DFT results

compound & space group & functional & result \\
\hline
HfTi$_2$Ni$_2$Pd$_2$As$_4$ & Pm & r²SCAN & DOS at E$_F$ with SOC 0.16 per eV per atom \\
Sr3Ge2O7 & I4/mmm & r²SCAN & V$_{zz}$(Ge) -4.01 ×10²¹ V/m²; quadrupole asymmetry parameter for germanium 0.00; magnitude of C$_Q$(Ge) 19.0 MHz; highest-frequency Ge NQR line 3.17 MHz \\